According to r2SCAN, CaZn2 (P6/mmm, #191) (+1% biaxial strain in the (0001) plane) has an atomic volume of 21.5 Å³/atom.